With rSCAN, we obtain for Ag$_2$CuRu (I-4m2) a DOS near E$_F$ (about ±0.2 eV) of 0.679 states/eV per atom, an average band velocity magnitude at E$_F$ of 3.380 10⁵ m/s, a spin polarization ratio near the Fermi energy of -59.87 % and a largest local magnetic moment (spin contribution) of 1.772 μB.